Mg₂Rh (001) in Cmcm, slab thickness = 13.4 Å
functional: DFT-HSE06
calculated energy gap: 0.00 eV

YAl, (001) film, about 11 Å thick, with In for the outermost Al
functional: DFT-HSE06
calculated energy gap: 0.00 eV

CsK4H5 in C2/m, (010) surface, 8.1 Å film
functional: r2SCAN+SOC
calculated energy gap: 2.99 eV

HfZrTiIn in Pmmm
functional: DFT-r2SCAN
calculated energy gap: 0.00 eV